Calculated properties

Compound & Space group & Case & Theory & Result \\
\hline
NiPd$_2$PtSi$_4$ & Pm & shear strain of +3.38% between the [001] and [010] directions & GGA-PBEsol & N(E) within ~0.4 eV of E$_F$ 0.284 states/eV per atom; E$_{strained}$ − E$_{unstrained}$ 4.755 meV atom⁻¹; shear stress component 3.229 GPa \\
VHfN$_2$ & P4/mmm & spin-restricted & r2SCAN+rVV10 & N(E) within ~0.4 eV of E$_F$ 0.711 states/eV per atom \\
Ga$_2$Co$_6$NbHfTa$_2$ & P3m1 & - & GGA-PBE & N(E) within ~0.4 eV of E$_F$ 1.244 states/eV per atom \\
AlHf$_4$N$_3$ & P6$_3$/mmc & - & vdW-DF-cx & N(E) within ~0.4 eV of E$_F$ 0.245 states/eV per atom \\